DFT results

At the DFT-HSE06 level, Pd$_{7}$In (I4/mmm) shows a heat of formation of -0.3 eV atom⁻¹.